Relaxed structures from a DFT study of interstitial C near the interface of nitrided SiO2 on the polar faces of 4H-SiC

They can include metastable forms and reference structures, such as a clean host or a free molecule. Learned potentials proposed many of the starting structures, and made any amorphous part.

A periodic cell (C84H3N13O62Si122, charge -2), relaxed in r2SCAN:
284
Lattice="11.0972 0 0 -0.4268 11.089 0 -0.4669 -0.38 26.8402" pbc="T T T"
C 7.984 0.699 0.542
C 2.02 2.05 0.713
C 3.292 7.282 0.71
C 0.214 7.939 0.692
C 10.13 2.933 0.782
C 6.339 6.514 0.773
N 4.99 1.368 0.907
C 1.214 5.049 0.869
N 8.375 8.787 0.886
N 5.407 9.559 0.872
N 2.447 10.235 0.931
N 10.554 10.95 0.86
N 7.095 3.607 0.962
N 4.194 4.278 0.977
N 9.253 5.833 0.984
Si 9.742 1.124 1.31
Si 5.031 7.851 1.309
Si 1.994 8.542 1.343
Si 10.049 9.283 1.3
Si 7.107 10.008 1.278
Si 1.571 0.307 1.363
Si 6.669 1.902 1.367
Si 3.753 2.579 1.377
Si 0.754 3.323 1.439
Si 8.783 4.134 1.441
Si 2.945 5.503 1.441
Si 8.053 7.077 1.419
Si 4.135 10.752 1.373
Si 5.848 4.767 1.46
Si -0.162 6.244 1.478
C 1.575 0.364 3.247
C 9.697 1.132 3.172
C 6.668 1.849 3.222
C 4.993 7.77 3.214
C 1.992 8.485 3.232
C 10.127 9.23 3.205
C 7.13 10.037 3.197
C 4.133 10.723 3.249
C 3.696 2.585 3.259
C 0.737 3.325 3.3
C 8.847 4.084 3.277
C 5.858 4.823 3.319
C 2.88 5.555 3.303
C -0.119 6.279 3.322
C 7.978 7.056 3.283
Si 6.269 0.151 3.9
Si 3.28 0.861 3.893
Si 0.281 1.588 3.881
Si 5.418 3.083 3.929
Si 2.438 3.816 3.921
Si 10.527 4.547 3.926
Si 4.585 6.055 3.92
Si 1.586 6.777 3.913
Si 9.688 7.532 3.909
Si 6.704 8.309 3.873
Si 3.705 9.003 3.871
Si 0.717 9.727 3.874
Si 8.844 10.505 3.864
Si 8.341 2.326 3.954
Si 7.568 5.31 3.953
C 8.419 1.597 5.647
C 7.939 3.022 5.677
C 6.178 0.123 5.781
C 3.272 0.858 5.788
C 0.333 1.574 5.784
C 5.289 3.1 5.793
C 2.385 3.836 5.804
C 10.537 4.573 5.813
C 7.495 5.505 5.821
C 4.559 6.067 5.803
C 1.58 6.784 5.804
C 9.7 7.492 5.8
C 6.67 8.349 5.777
C 3.687 8.984 5.779
C 0.737 9.713 5.778
C 8.896 10.322 5.762
Si 1.595 0.35 6.395
Si 9.795 0.915 6.423
Si 6.688 1.887 6.369
Si 3.659 2.599 6.405
Si 0.692 3.318 6.407
Si 8.782 4.314 6.447
Si 5.843 4.807 6.403
Si 2.863 5.554 6.408
Si -0.121 6.283 6.41
Si 7.951 7.147 6.421
Si 4.99 7.789 6.408
Si 2.007 8.496 6.419
Si 10.149 9.18 6.414
Si 7.121 10.07 6.382
Si 4.108 10.711 6.403
C 1.594 0.354 8.29
C 9.727 1.088 8.305
C 6.715 1.872 8.292
C 3.718 2.6 8.298
C 0.734 3.333 8.298
C 8.842 4.133 8.316
C 5.846 4.827 8.309
C 2.877 5.56 8.3
C -0.124 6.311 8.301
C 7.985 7.074 8.329
C 4.995 7.783 8.313
C 2.011 8.507 8.33
C 10.137 9.249 8.325
C 7.132 10.012 8.298
C 4.135 10.725 8.315
Si 7.993 0.645 8.898
Si 5.009 1.373 8.913
Si 2.031 2.074 8.888
Si 10.094 2.843 8.851
Si 7.135 3.598 8.901
Si 4.147 4.323 8.934
Si 1.165 5.091 8.889
Si 6.277 6.552 8.932
Si 3.295 7.278 8.95
Si 8.416 8.793 8.939
Si 5.429 9.506 8.931
Si -0.098 -0.115 8.952
Si 9.275 5.832 8.951
Si 0.303 8.018 8.959
Si 2.438 10.233 8.954
C 10.087 2.841 10.718
C 7.995 0.642 10.827
C 4.998 1.371 10.83
C 2.044 2.068 10.76
C 7.142 3.606 10.826
C 1.168 5.107 10.761
C 6.281 6.552 10.844
C 8.421 8.793 10.847
C 5.421 9.491 10.849
C -0.097 -0.1 10.863
C 4.15 4.331 10.859
C 9.278 5.82 10.858
C 3.286 7.273 10.871
C 0.289 8.019 10.879
C 2.43 10.23 10.879
Si 0.731 3.335 11.153
Si 9.711 1.148 11.43
Si 6.707 1.881 11.428
Si 8.866 4.072 11.429
Si 7.993 7.061 11.441
Si 7.126 10.014 11.449
Si 1.597 0.395 11.506
Si 3.709 2.601 11.454
Si 5.871 4.826 11.468
Si 2.85 5.542 11.486
Si -0.114 6.281 11.495
Si 4.993 7.759 11.488
Si 1.993 8.498 11.493
Si 10.125 9.283 11.484
Si 4.148 10.733 11.456
C 0.737 3.332 12.883
C 9.73 1.176 13.343
C 6.689 1.89 13.312
C 8 7.067 13.316
C 7.115 10.018 13.349
C 3.693 2.615 13.378
C 8.905 4.058 13.365
C 5.908 4.838 13.399
C 2.83 5.507 13.438
C 4.973 7.73 13.424
C 1.974 8.49 13.39
C 10.118 9.316 13.404
C 4.142 10.719 13.361
C 1.598 0.421 13.511
C -0.122 6.257 13.461
Si 6.26 0.168 13.944
Si 0.361 1.843 13.906
Si 8.41 2.365 13.925
Si 2.217 3.739 13.893
Si -0.372 4.386 13.905
Si 7.665 5.336 13.928
Si 3.692 8.991 13.937
Si 8.809 10.561 13.949
Si 3.339 0.893 14.012
Si 5.428 3.133 13.985
Si 9.681 7.587 13.964
Si 6.702 8.274 13.977
Si 4.558 5.97 14.055
Si 1.573 6.736 14.089
Si 0.723 9.751 14.079
C 0.739 3.306 15.205
H 6.713 8.271 15.461
O 3.643 0.975 15.645
O 8.391 2.2 15.573
O 7.954 5.457 15.552
O 3.497 8.95 15.569
O 8.56 10.744 15.593
N 6.305 0.415 15.699
O 4.559 5.692 15.707
N 9.514 7.779 15.685
N 5.381 3.11 15.758
N 0.743 9.437 15.838
N 1.638 6.802 15.88
Si 7.927 0.761 16.193
Si 5.064 1.471 16.295
H 0.725 3.281 16.295
Si 2.141 8.446 16.3
Si 8.99 6.326 16.439
Si 5.015 4.5 16.73
O 10.359 5.451 16.73
Si -0.615 8.78 16.708
Si 0.615 6.267 17.19
O 6.125 5.17 17.725
O 0.034 7.694 17.745
O 7.923 0.874 17.777
O 3.918 3.939 17.836
O 8.226 6.778 17.764
O 2.597 8.435 17.833
O 9.758 9.693 17.839
O 4.913 1.524 17.918
Si 6.877 6.35 18.527
O 1.165 5.665 18.62
O 5.955 7.676 18.693
O 0.29 0.654 18.824
Si 4.003 2.597 18.755
O 2.52 1.995 18.975
Si 10.013 10.478 19.221
Si 7.625 0.393 19.278
O 6.037 10.341 19.328
Si 2.472 8.861 19.369
O 2.084 10.431 19.393
Si 1.725 0.747 19.577
Si 5.542 8.838 19.746
O 9.01 -0.224 19.797
O 7.434 5.812 19.939
Si 0.683 6.383 20.035
O 3.953 8.781 20.004
O 7.407 1.744 20.134
O 10.139 6.222 20.122
O 1.436 7.843 20.105
O 4.63 2.817 20.22
O -0.375 9.815 20.559
Si 8.802 5.525 20.76
O 8.925 3.895 20.867
O 6.237 8.442 21.142
O 1.404 0.876 21.174
Si 7.916 2.71 21.346
O 1.188 5.656 21.395
Si 5.126 2.618 21.745
Si 0.205 10.677 21.834
O 6.546 3.389 21.905
O 5.444 1.074 22.143
O 8.565 6.144 22.221
O 7.596 10.419 22.151
O 8.651 1.828 22.488
Si 6.605 9.202 22.507
O 3.977 3.116 22.747
O 10.516 0.038 22.773
O 1.266 9.908 22.785
Si 8.96 0.322 23.011
Si 1.283 5.782 23.006
O 5.303 9.811 23.233
O 2.327 6.929 23.445
Si 5.282 0.242 23.529
O 1.833 4.372 23.537
Si 7.729 6.605 23.508
O 7.331 8.158 23.454
O 6.403 5.693 23.672
O -0.114 6.117 23.726
O 3.716 0.233 23.837
Si 3.18 3.656 24.043
Si 2.039 10.363 24.151
O 8.603 -0.007 24.565
O 4.588 7.311 24.635
O 6.142 0.868 24.761
O 4.201 4.674 24.767
Si 5.294 5.861 24.834
O 8.641 6.54 24.812
Si 2.996 7.524 24.789
O 2.592 9.065 24.907
O 1.503 0.134 25.102
O 2.641 2.524 25.056
Si 10.127 6.04 25.11
O -0.054 2.154 25.188
O 8.275 2.35 25.323
O 9.975 4.453 25.431
Si 7.597 0.856 25.534
Si 1.415 1.648 25.692
Si 9.733 2.898 25.823
O 2.556 6.705 26.117
O -0.27 7.133 26.111
O 6.112 5.887 26.209
H 0.792 4.672 26.619

A periodic cell (C84H3N13O62Si122, charge -2), relaxed in r2SCAN:
284
Lattice="11.0972 0 0 -0.4268 11.089 0 -0.4669 -0.38 26.8402" pbc="T T T"
C 7.989 0.706 0.545
C 2.031 2.057 0.708
C 3.291 7.289 0.711
C 0.21 7.946 0.701
C 10.139 2.933 0.779
C 6.339 6.518 0.764
N 5.008 1.376 0.923
N 7.091 3.606 0.939
N 4.179 4.285 0.948
C 1.207 5.061 0.865
N 8.379 8.798 0.872
N 5.408 9.563 0.873
N 2.454 10.247 0.941
N 10.552 10.973 0.887
N 9.248 5.824 0.99
Si 9.739 1.137 1.315
Si 5.032 7.85 1.317
Si 1.995 8.548 1.35
Si 10.046 9.292 1.307
Si 7.109 10.009 1.269
Si 1.581 0.323 1.368
Si 6.683 1.913 1.363
Si 3.761 2.593 1.37
Si 0.764 3.333 1.432
Si 8.774 4.128 1.432
Si 5.837 4.768 1.442
Si 2.937 5.51 1.437
Si 8.05 7.083 1.419
Si 4.145 10.757 1.377
Si -0.172 6.246 1.489
C 1.587 0.381 3.25
C 9.694 1.133 3.211
C 6.713 1.862 3.248
C 4.995 7.772 3.22
C 1.993 8.496 3.239
C 10.133 9.247 3.207
C 7.132 10.046 3.183
C 3.717 2.591 3.259
C 0.749 3.333 3.289
C 8.827 4.066 3.262
C 5.856 4.813 3.277
C 2.877 5.565 3.295
C -0.134 6.284 3.332
C 7.984 7.098 3.26
C 4.146 10.734 3.258
Si 8.844 10.492 3.846
Si 6.284 0.154 3.884
Si 3.294 0.875 3.894
Si 0.308 1.609 3.885
Si 8.418 2.366 3.885
Si 5.436 3.11 3.899
Si 2.457 3.83 3.915
Si 10.523 4.553 3.944
Si 4.596 6.049 3.934
Si 1.576 6.781 3.919
Si 9.677 7.545 3.93
Si 6.705 8.309 3.887
Si 3.714 9.004 3.879
Si 0.723 9.743 3.877
Si 7.579 5.395 3.989
C 8.341 5.362 5.679
C 6.887 5.751 5.697
C 6.271 0.196 5.786
C 3.296 0.879 5.791
C 0.322 1.597 5.783
C 8.444 2.321 5.788
C 5.426 3.099 5.797
C 2.491 3.821 5.803
C 10.712 4.512 5.813
C 4.4 6.111 5.806
C 1.521 6.811 5.806
C 9.707 7.643 5.793
C 6.683 8.415 5.768
C 3.706 9.021 5.782
C 0.749 9.763 5.776
C 8.849 10.5 5.754
Si 1.599 0.371 6.396
Si 9.709 1.099 6.39
Si 6.721 1.901 6.412
Si 3.747 2.591 6.41
Si 0.817 3.303 6.414
Si 9.034 3.985 6.439
Si 2.78 5.585 6.417
Si -0.199 6.309 6.388
Si 7.963 7.066 6.374
Si 5.011 7.788 6.395
Si 2.003 8.516 6.411
Si 10.137 9.298 6.401
Si 7.126 10.061 6.395
Si 4.149 10.739 6.403
Si 5.625 4.857 6.458
C 1.59 0.36 8.289
C 9.7 1.096 8.284
C 6.709 1.862 8.312
C 3.731 2.594 8.303
C 0.749 3.318 8.312
C 8.844 4.052 8.311
C 5.807 4.805 8.344
C 2.85 5.556 8.31
C -0.149 6.302 8.284
C 7.973 7.037 8.299
C 4.989 7.777 8.306
C 2.001 8.508 8.323
C 10.122 9.266 8.31
C 7.13 10.007 8.305
C 4.142 10.727 8.314
Si -0.113 -0.113 8.934
Si 7.992 0.63 8.93
Si 5.002 1.364 8.934
Si 2.04 2.068 8.898
Si 10.105 2.818 8.888
Si 7.126 3.59 8.918
Si 1.143 5.09 8.89
Si 9.251 5.798 8.895
Si 6.269 6.541 8.907
Si 3.284 7.274 8.942
Si 0.282 8.013 8.935
Si 8.408 8.76 8.914
Si 5.425 9.491 8.931
Si 2.433 10.228 8.946
Si 4.119 4.318 8.965
C 10.093 2.822 10.742
C 7.99 0.632 10.841
C 4.993 1.362 10.843
C 2.046 2.058 10.768
C 7.134 3.594 10.832
C 1.153 5.099 10.764
C 9.264 5.793 10.83
C 6.269 6.539 10.834
C 8.411 8.773 10.829
C 5.413 9.48 10.848
C -0.107 -0.104 10.852
C 4.13 4.32 10.88
C 3.275 7.264 10.867
C 0.276 8.01 10.862
C 2.424 10.222 10.873
Si 0.734 3.326 11.163
Si 9.711 1.135 11.444
Si 6.701 1.871 11.439
Si 8.862 4.06 11.43
Si 7.984 7.039 11.423
Si 7.12 9.993 11.446
Si 1.59 0.385 11.503
Si 3.703 2.592 11.471
Si 5.859 4.82 11.469
Si 2.834 5.537 11.491
Si -0.134 6.27 11.479
Si 4.985 7.745 11.481
Si 1.981 8.487 11.483
Si 10.114 9.272 11.468
Si 4.141 10.72 11.459
C 0.738 3.322 12.892
C 6.684 1.879 13.319
C 7.995 7.053 13.304
C 7.109 10.004 13.346
C 9.726 1.164 13.351
C 3.688 2.604 13.39
C 8.899 4.046 13.366
C 5.901 4.828 13.4
C 2.821 5.5 13.443
C 4.966 7.718 13.419
C 1.964 8.48 13.382
C 10.109 9.305 13.393
C 4.135 10.707 13.362
C 1.591 0.41 13.51
C -0.134 6.248 13.453
Si 6.254 0.154 13.946
Si 0.358 1.833 13.912
Si 8.406 2.355 13.93
Si 2.213 3.732 13.905
Si -0.377 4.378 13.905
Si 7.659 5.327 13.924
Si 3.683 8.977 13.932
Si 8.803 10.546 13.949
Si 3.333 0.88 14.017
Si 5.423 3.123 13.991
Si 9.672 7.577 13.956
Si 6.696 8.258 13.969
Si 4.55 5.961 14.055
Si 1.561 6.728 14.085
Si 0.714 9.739 14.072
C 0.732 3.297 15.213
O 7.945 5.451 15.549
H 6.71 8.251 15.453
O 3.638 0.961 15.65
O 8.387 2.187 15.577
O 3.487 8.936 15.563
O 8.552 10.728 15.593
N 6.3 0.402 15.7
O 4.553 5.681 15.707
N 9.505 7.773 15.678
N 5.378 3.099 15.763
N 0.733 9.429 15.832
N 1.625 6.795 15.877
Si 7.922 0.748 16.194
Si 5.059 1.46 16.297
H 0.713 3.274 16.303
Si 2.13 8.437 16.296
Si 8.981 6.321 16.434
Si 5.012 4.492 16.732
O 10.348 5.445 16.729
Si -0.625 8.774 16.703
Si 0.605 6.26 17.188
O 6.119 5.166 17.727
O 0.023 7.688 17.741
O 7.918 0.863 17.777
O 3.914 3.931 17.838
O 8.218 6.775 17.76
O 2.588 8.429 17.829
O 9.753 9.688 17.836
O 4.908 1.513 17.92
Si 6.871 6.347 18.527
O 1.157 5.66 18.619
O 5.95 7.672 18.697
O 0.282 0.65 18.823
Si 3.999 2.589 18.755
O 2.514 1.991 18.972
Si 10.008 10.472 19.219
Si 7.62 0.386 19.279
O 6.03 10.338 19.331
Si 2.465 8.857 19.364
O 2.076 10.427 19.386
Si 1.718 0.743 19.573
Si 5.534 8.835 19.749
O 9.004 -0.234 19.797
O 7.43 5.812 19.941
Si 0.676 6.38 20.034
O 3.944 8.778 20
O 7.406 1.739 20.134
O 10.133 6.221 20.117
O 1.429 7.841 20.101
O 4.627 2.807 20.219
O -0.378 9.811 20.558
Si 8.799 5.523 20.759
O 8.923 3.893 20.862
O 6.225 8.441 21.147
O 1.401 0.873 21.17
Si 7.914 2.708 21.343
O 1.179 5.657 21.397
Si 5.125 2.617 21.744
Si 0.203 10.675 21.833
O 6.545 3.389 21.9
O 5.446 1.075 22.148
O 7.593 10.419 22.15
O 8.569 6.138 22.222
O 8.649 1.828 22.486
Si 6.604 9.202 22.509
O 3.975 3.119 22.741
O 10.514 0.037 22.771
O 1.265 9.909 22.784
Si 8.958 0.321 23.009
Si 1.279 5.786 23.007
O 5.307 9.813 23.243
O 2.323 6.934 23.443
Si 5.284 0.244 23.535
O 1.831 4.375 23.537
Si 7.731 6.604 23.506
O 7.338 8.159 23.451
O 6.402 5.696 23.663
O -0.114 6.123 23.734
O 3.717 0.233 23.839
Si 3.18 3.66 24.038
Si 2.039 10.364 24.15
O 8.601 -0.007 24.564
O 4.586 7.316 24.621
O 6.142 0.873 24.768
O 4.202 4.68 24.759
Si 5.293 5.868 24.825
O 8.639 6.537 24.814
Si 2.995 7.527 24.786
O 2.589 9.068 24.909
O 2.648 2.523 25.048
O 1.504 0.134 25.104
Si 10.125 6.043 25.117
O -0.045 2.158 25.181
O 8.284 2.352 25.319
O 9.977 4.455 25.433
Si 7.601 0.863 25.532
Si 1.422 1.652 25.687
Si 9.742 2.899 25.82
O 2.559 6.712 26.117
O -0.279 7.14 26.12
O 6.111 5.901 26.198
H 0.781 4.689 26.616

A periodic cell (C84H3N13O62Si122, charge -2), relaxed in r2SCAN:
284
Lattice="11.0972 0 0 -0.4268 11.089 0 -0.4669 -0.38 26.8402" pbc="T T T"
C 7.977 0.712 0.532
C 2.012 2.07 0.693
C 6.331 6.534 0.739
C 3.28 7.302 0.688
C 0.202 7.957 0.681
C 10.118 2.949 0.783
N 5.397 9.578 0.849
N 4.993 1.391 0.901
N 7.083 3.622 0.947
N 4.181 4.3 0.945
C 1.204 5.07 0.851
N 8.369 8.794 0.872
N 2.44 10.261 0.923
N 10.535 10.978 0.881
N 9.242 5.835 0.99
Si 9.721 1.142 1.306
Si 6.668 1.917 1.345
Si 3.742 2.603 1.346
Si 5.019 7.869 1.284
Si 1.987 8.563 1.331
Si 10.038 9.297 1.295
Si 7.097 10.015 1.252
Si 1.567 0.334 1.357
Si 0.751 3.344 1.419
Si 8.764 4.147 1.427
Si 5.831 4.796 1.417
Si 2.934 5.528 1.421
Si 8.04 7.087 1.402
Si 4.13 10.772 1.356
Si -0.168 6.26 1.466
C 1.571 0.39 3.238
C 9.676 1.14 3.198
C 6.695 1.873 3.226
C 3.686 2.607 3.223
C 4.985 7.791 3.189
C 1.986 8.509 3.219
C 10.12 9.246 3.2
C 7.125 10.038 3.168
C 4.133 10.748 3.232
C 0.729 3.345 3.276
C 8.817 4.097 3.285
C 5.843 4.856 3.267
C 2.871 5.579 3.28
C -0.129 6.297 3.308
C 7.971 7.066 3.269
Si 8.833 10.494 3.844
Si 6.272 0.147 3.869
Si 3.282 0.887 3.886
Si 0.292 1.616 3.884
Si 8.4 2.359 3.887
Si 5.392 3.124 3.862
Si 2.434 3.845 3.908
Si 10.532 4.569 3.923
Si 7.541 5.335 3.92
Si 4.572 6.082 3.905
Si 1.581 6.799 3.908
Si 9.681 7.546 3.908
Si 6.693 8.308 3.864
Si 3.704 9.023 3.865
Si 0.716 9.75 3.874
C 5.371 3.15 5.707
C 8.843 10.477 5.741
C 6.284 0.14 5.754
C 3.291 0.893 5.772
C 0.298 1.614 5.766
C 8.408 2.343 5.77
C 2.415 3.857 5.781
C 10.527 4.575 5.791
C 7.54 5.325 5.793
C 4.565 6.092 5.784
C 1.575 6.807 5.79
C 9.681 7.54 5.787
C 6.694 8.291 5.763
C 3.708 9.026 5.762
C 0.726 9.747 5.765
Si 6.641 1.917 6.328
Si 1.59 0.383 6.399
Si 9.692 1.098 6.402
Si 3.7 2.631 6.409
Si 0.711 3.345 6.417
Si 8.808 4.075 6.414
Si 5.829 4.842 6.437
Si 2.863 5.581 6.416
Si -0.139 6.304 6.412
Si 7.97 7.044 6.423
Si 4.99 7.808 6.425
Si 2.01 8.527 6.421
Si 10.121 9.258 6.417
Si 7.143 10.008 6.414
Si 4.154 10.756 6.412
C 6.325 2.184 8.05
C 1.634 0.361 8.272
C 9.806 1.039 8.261
C 3.613 2.661 8.275
C 0.677 3.34 8.292
C 8.806 4.064 8.268
C 5.812 4.915 8.315
C 2.857 5.59 8.29
C -0.139 6.301 8.284
C 7.99 7.012 8.308
C 4.996 7.836 8.312
C 2.018 8.525 8.314
C 10.148 9.237 8.308
C 7.193 9.923 8.294
C 4.174 10.755 8.298
Si 4.912 1.439 8.898
Si 1.983 2.104 8.887
Si 10.038 2.796 8.885
Si 7.096 3.604 8.94
Si 4.129 4.356 8.941
Si 1.15 5.087 8.888
Si 9.261 5.767 8.929
Si 6.256 6.586 8.947
Si 8.445 8.709 8.944
Si 2.477 10.246 8.95
Si -0.46 10.954 8.935
Si 3.3 7.301 8.95
Si 0.312 8.008 8.95
Si 5.464 9.549 8.959
Si 8.262 0.4 9.106
C 7.116 1.651 9.177
C 10.074 2.807 10.739
C -0.037 -0.123 10.848
C 4.924 1.391 10.809
C 2.029 2.077 10.751
C 1.167 5.1 10.753
C 9.291 5.783 10.834
C 6.275 6.578 10.848
C 8.452 8.723 10.844
C 7.123 3.702 10.854
C 4.142 4.346 10.86
C 3.294 7.281 10.862
C 0.306 8.006 10.862
C 5.453 9.512 10.863
C 2.46 10.224 10.863
C 8.182 0.465 11.003
Si 6.776 1.829 11.076
Si 0.716 3.328 11.162
Si 8.844 4.055 11.438
Si 8.005 7.017 11.443
Si 1.634 0.392 11.5
Si 9.794 1.104 11.511
Si 3.7 2.613 11.463
Si 5.861 4.852 11.495
Si 2.85 5.547 11.482
Si -0.113 6.269 11.482
Si 5.001 7.779 11.494
Si 2.005 8.502 11.484
Si 10.145 9.267 11.476
Si 7.176 9.932 11.532
Si 4.168 10.764 11.451
C 0.744 3.328 12.891
C 6.709 1.87 13.236
C 8.009 7.041 13.317
C 9.782 1.167 13.4
C 3.696 2.623 13.379
C 8.912 4.044 13.366
C 5.902 4.843 13.414
C 2.832 5.512 13.429
C -0.118 6.252 13.448
C 4.975 7.727 13.428
C 1.983 8.492 13.38
C 10.13 9.306 13.397
C 7.126 9.965 13.413
C 4.157 10.722 13.351
C 1.62 0.42 13.506
Si 6.284 0.183 13.915
Si 0.387 1.844 13.935
Si 8.396 2.342 13.895
Si 5.465 3.102 13.944
Si 2.23 3.745 13.895
Si -0.369 4.378 13.906
Si 7.668 5.313 13.928
Si 3.704 9 13.929
Si 3.359 0.897 14.004
Si 9.687 7.575 13.954
Si 6.705 8.235 14.012
Si 8.823 10.547 13.971
Si 4.556 5.965 14.059
Si 1.577 6.737 14.073
Si 0.733 9.753 14.068
C 0.769 3.322 15.214
H 6.706 8.157 15.495
O 3.653 0.973 15.641
O 8.393 2.196 15.557
O 7.959 5.441 15.556
O 3.498 8.958 15.562
O 8.578 10.735 15.618
N 6.315 0.408 15.69
N 5.393 3.106 15.741
O 4.541 5.694 15.713
N 9.52 7.769 15.678
N 0.743 9.439 15.833
N 1.639 6.806 15.868
Si 7.933 0.764 16.18
Si 5.081 1.47 16.276
H 0.764 3.306 16.305
Si 2.143 8.449 16.286
Si 8.994 6.316 16.43
Si 5.018 4.49 16.707
O 10.364 5.446 16.73
Si -0.613 8.775 16.698
Si 0.621 6.265 17.173
O 6.121 5.166 17.717
O 0.041 7.69 17.74
O 7.928 0.887 17.771
O 3.921 3.934 17.824
O 8.234 6.769 17.761
O 2.599 8.434 17.824
O 9.757 9.676 17.841
O 4.923 1.519 17.907
Si 6.876 6.346 18.507
O 1.171 5.664 18.61
Si 4.009 2.591 18.731
O 5.962 7.678 18.683
O 0.29 0.649 18.817
O 2.524 1.993 18.965
Si 10.009 10.475 19.21
Si 7.628 0.399 19.261
O 6.041 10.346 19.325
Si 2.476 8.86 19.355
O 2.084 10.428 19.395
Si 1.727 0.746 19.562
Si 5.544 8.841 19.729
O 9.011 -0.217 19.795
O 7.426 5.816 19.932
Si 0.682 6.39 20.011
O 3.956 8.782 19.996
O 7.405 1.743 20.137
O 10.138 6.229 20.111
O 1.441 7.846 20.101
O 4.626 2.816 20.207
O -0.382 9.814 20.556
Si 8.799 5.535 20.739
O 8.923 3.905 20.864
O 6.235 8.449 21.134
O 1.403 0.88 21.163
Si 7.914 2.718 21.334
O 1.179 5.66 21.381
Si 5.122 2.623 21.725
Si 0.202 10.684 21.817
O 6.543 3.391 21.902
O 5.433 1.08 22.137
O 8.568 6.156 22.206
O 7.588 10.435 22.153
O 8.65 1.845 22.489
Si 6.6 9.213 22.492
O 3.978 3.124 22.737
O 10.518 0.048 22.767
O 1.26 9.916 22.779
Si 8.963 0.336 22.997
Si 1.278 5.793 22.983
O 5.298 9.816 23.23
O 2.32 6.943 23.429
O 7.33 8.174 23.447
Si 5.275 0.247 23.517
O 1.83 4.387 23.53
Si 7.724 6.62 23.482
O 6.392 5.714 23.645
O -0.114 6.127 23.721
O 3.713 0.24 23.847
Si 3.178 3.67 24.023
Si 2.03 10.373 24.14
O 8.613 0.015 24.56
O 4.575 7.328 24.634
O 6.137 0.873 24.756
O 4.198 4.689 24.757
Si 5.288 5.879 24.807
O 8.628 6.543 24.797
Si 2.982 7.537 24.772
O 2.571 9.075 24.909
O 2.634 2.541 25.044
O 1.493 0.146 25.096
Si 10.117 6.056 25.092
O -0.068 2.169 25.184
O 8.261 2.371 25.326
O 9.966 4.472 25.439
Si 7.593 0.87 25.511
Si 1.407 1.663 25.669
Si 9.721 2.915 25.813
O 2.535 6.717 26.102
O -0.293 7.153 26.104
O 6.119 5.909 26.18
H 0.783 4.698 26.601
